Simulation summary

YGa (Cmcm) by r2SCAN → net magnetic moment 0.1 μB per atom
RbGeBr3 (Pna2_1) by r2SCAN+rVV10 → net magnetic moment 0.0 μB per atom
scheelite-type LuAsO4 by PBE0 → net magnetic moment 0.0 μB per atom
InTeI (P3m1) by r2SCAN+rVV10 → net magnetic moment 0.0 μB per atom
K3LiI4 (R3m) by r2SCAN+rVV10 → net magnetic moment 0.0 μB per atom
ZnV2TeO8 (P-4) by r2SCAN → net magnetic moment 0.0 μB per atom
Sb2SiS3F4 (C2) by r2SCAN+rVV10 → net magnetic moment 0.0 μB per atom
SnWO4 (P2/c) by HSE06 → net magnetic moment 0.0 μB per atom
Ba6Ti5GeO18 (Amm2) by r2SCAN+rVV10 → net magnetic moment 0.0 μB per atom
ZrNi2Si2 (I4/mmm) by PBEsol → net magnetic moment 0.0 μB per atom
Na2SrCdSb2 (Pmc2_1) by r2SCAN+rVV10 → net magnetic moment 0.0 μB per atom
Li4Al3Ge3O12Cl (P-43n) by r2SCAN → net magnetic moment 0.0 μB per atom